Formula & Symmetry & Theory & Width of the hyperbolic region [eV] & Mean interband ε″ (800–2500 nm) \\
\hline
trigonal BaCaAg$_2$In$_2$ & P$\bar{3}$m1 & r2SCAN meta-GGA & 0.00 & 26 \\